First-principles data

strontium tellurate (Pbcn, orthorhombic), F_O center, Wyckoff position 8d at (0.21, 0.33, 0.13) by hybrid DFT (HSE06) → transition level above valence band (+1/-1) 2.90 eV, transition level below conduction band (+1/-1) 1.42 eV
BaNbSbO6 (P-31c, trigonal), V_Sb center by DD-RSH-CAM → transition level above valence band (0/-1) 3.36 eV, transition level below conduction band (0/-1) 2.58 eV, transition level above valence band (-1/-2) 4.00 eV, transition level below conduction band (-1/-2) 1.94 eV, transition level above valence band (-2/-5) 4.60 eV, transition level below conduction band (-2/-5) 1.34 eV